Crystal	Space group	System	Functional	Remark	Substitution energy [eV]
α-vanadium(V) oxide	-	Sb-on-vanadium substitution (Sb_V), 1/8 substitution	r2SCAN	doubtful: it includes the strain energy of another functional's geometry	4.72
tetragonal ZnAgMg2Ba	I4mm, tetragonal	Au-on-Ag substitution (Au_Ag), 1/9 substitution	r2SCAN	-	-1.10
Cu2SiTe4	P-42m	Ag substituting for Cu, 1 in 8	r2SCAN	-	0.22
Li3TaSSe3	R3m	Cl substituting for Se, 1 in 12	HSE06	-	0.55
tetragonal Al3GaZn4Y2	P-4m2, tetragonal	Hg-on-Ga substitution (Hg_Ga), 1/4 substitution	HSE06	-	0.38
WC-type tantalum nitride	-	Cr-on-Ta substitution (Cr_Ta), 1/18 substitution	MACE-MPA-0 (machine-learned potential)	-	1.46
Cd4S3Se	P-4m2	Bi substituting for Cd (next to 2 S and 2 Se), 1 in 16	HSE06	-	2.79
cubic Pt2Yb	Fd-3m, cubic	Cu-on-Pt substitution (Cu_Pt), 1/16 substitution	HSE06	doubtful: it includes the strain energy of another functional's geometry	0.97
rhombohedral Al2Co3Mo3	R32, rhombohedral	Zn-on-Al substitution (Zn_Al), 1/8 substitution	MACE-MPA-0 (machine-learned potential)	-	0.86
tetragonal Mn4TaHf3	P4/mmm, tetragonal	Nb-on-Ta substitution (Nb_Ta), 1/4 substitution	PBEsol	-	0.22
rhombohedral indium(I) sulfide (In2S)	R-3m, rhombohedral	Cd-on-In substitution (Cd_In) (3-fold site), 1/16 substitution	HSE06	doubtful: it includes the strain energy of another functional's geometry	-0.27
Ag2ZnGeSe4	I-4	B substituting for Ge, 1 in 5	r2SCAN	-	1.23
hexagonal La5Sb3	P63/mcm, hexagonal	Ga-on-Sb substitution (Ga_Sb), 1/12 substitution	PET-OMat-S (machine-learned potential)	-	1.73
orthorhombic Ag3PSe4	Pmn21, orthorhombic	Te-on-Ag substitution (Te_Ag) (site 1 of 2), 1/12 substitution	MS-PBEl	doubtful: it includes the strain energy of another functional's geometry	0.82
trigonal Cu3Sc3SiGe2	P31m, trigonal	Zn-on-Cu substitution (Zn_Cu), 1/9 substitution	r2SCAN+SOC	doubtful: it includes the strain energy of another functional's geometry	0.24
fluorite-type In2Au	-	Y-on-Au substitution (Y_Au), 1/8 substitution	r2SCAN+D3(BJ)	-	1.45
Fe2Si3	P-3m1	Al substituting for Fe, 1 in 18	PBEsol	-	1.38
D88 pentatitanium trisilicide	-	Co-on-Si substitution (Co_Si), 1/12 substitution	r2SCAN	doubtful	2.21
cubic palladium diselenide	-	Ca-on-Pd substitution (Ca_Pd), 1/16 substitution	LDA	doubtful: it includes the strain energy of another functional's geometry	-2.09
Cd2Hg2SSe3	Pm	Te substituting for S, 1 in 4	PET-OMAD-S (machine-learned potential)	-	0.42
tetragonal SnIn2Au4Sb	I4/mmm, tetragonal	Bi-on-Sn substitution (Bi_Sn), 1/4 substitution	PBEsol	doubtful	0.35
B19 AuTi	-	Hf-on-Ti substitution (Hf_Ti), 1/16 substitution	MACE-MPA-0 (machine-learned potential)	-	-0.07
trigonal TiTa2Si2C5	P3m1, trigonal	N-on-C substitution (N_C) (next to 4 Si), 1/15 substitution	MACE-MPA-0 (machine-learned potential)	-	-1.34
Ga6NP3As2	Pm	Si substituting for Ga (site 5 of 6), 1 in 12	r2SCAN+D3(BJ)	-	0.62
triclinic GaIn3PAs3	P1, triclinic	Ge-on-As substitution (Ge_As) (next to 4 In), 1/12 substitution	r2SCAN	-	1.58
orthorhombic Hf4CN	Cmmm, orthorhombic	W-on-Hf substitution (W_Hf) (next to 2 C and 1 N), 1/16 substitution	LAK	doubtful: it includes the strain energy of another functional's geometry	1.21
Ti3Ru	Fm-3m	Ta substituting for Ti (next to 4 Ru and 4 Ti), 1 in 24	PBEsol	doubtful: the cells may be in different spin or electronic states, so their differences needn't come from the stated change	0.00
wurtzite magnesium selenide	-	Rh-on-Mg substitution (Rh_Mg), 1/24 substitution	SevenNet-l3i5 (machine-learned potential)	-	3.77
Sr3Lu4O9	R3	Er substituting for Lu (site 1 of 4), 1 in 8	r2SCAN	doubtful: it includes the strain energy of another functional's geometry	-0.57
WAlO4	C2/m	Ta substituting for Al, 1 in 6	BLYP	doubtful: it includes the strain energy of another functional's geometry	1.41
monoclinic AgPt2Mo9	P2/m, monoclinic	W-on-Mo substitution (W_Mo) (site 2 of 4), 1/18 substitution	PBEsol	-	0.13
trigonal In9Zr2	P-3m1, trigonal	Ta-on-Zr substitution (Ta_Zr), 1/6 substitution	PBEsol	-	2.07